Computed values

At the ωB97X-D3(BJ) level, the gas-phase insertion NbBr5 + SiF2 → Nb(SiBrF2)Br4 shows a Hirshfeld charge on Nb in the product of 0.50 e and a Hirshfeld charge on Si in the product of 0.30 e.